Task: estimate the HSE06 hybrid DFT result for CaFeOS [Cmc21, no. 36].
Answer: density 3.330 g/cm³, mean distance to the nearest neighbour 2.149 Å, lattice constant a 3.775 Å, lattice constant b 5.773 Å, lattice constant c 6.853 Å and β of the conventional cell 106.0 °

Q: What does mTASK give for ZnB2O4 [I4/m] (remark: doubtful)?
A: The hole mass (harmonic mean over directions) is 2.925 m_e.

Q: What does HSE06 hybrid DFT give for RbLiPbF6 [P312] (on the lattice of RbLiGeF6)?
A: The mean electron mass is 0.98 electron masses.

Q: What does WC give for In2Al2NP3 [P3m1, no. 156] (at the lattice parameters of Ga2Al2NP3)?
A: The calculated band gap is 0.00 eV.

Q: What does DFT (PBEsol) give for Hf6N6TeS2 [P-31m, no. 162]?
A: The density is 10.13 g/cm³, the mean distance to the nearest neighbour is 2.249 Å, the lattice constant a is 6.220 Å, the lattice constant c is 6.589 Å and the mean distance from the Hf site to its 4 nearest neighbours is 2.127 Å.

Task: estimate the SCAN+rVV10 result for In4Al3P5As2 [R3m, no. 160] (remark: doubtful: it includes the strain energy of another functional's geometry).
Answer: energy of formation -0.44 eV per atom

Task: estimate the r2SCAN meta-GGA result for Ti4InN2S [P-6m2] (+1.2% biaxial strain in the (11-20) plane).
Answer: density of states within about 0.2 eV of the Fermi level 0.538 states/eV per atom, energy relative to the unstrained cell 4.029 meV/atom and mean in-plane stress, positive in tension 3.952 GPa

Q: What does HSE06 hybrid DFT give for BaSi7P10 [P1, no. 1] (biaxially strained by +1.6% in the (001) plane, cell otherwise fixed)?
A: The calculated band gap is 1.49 eV.